First-principles data

ωB97M-V/SMD//B3LYP-D4 with no outer waters predicts that [Ni(C5H7O2)2(H2O)2] dissolved in water (octahedral, triplet, ligand bound by 4 carbonyl O; ligand, in any protonation state: acetylacetonate) has a lowest Wiberg bond order from Ni to the ligand's carbonyl O of 0.19, a highest Wiberg bond order from Ni to the ligand's carbonyl O of 0.20 and a Wiberg bond order from Ni to water of 0.13.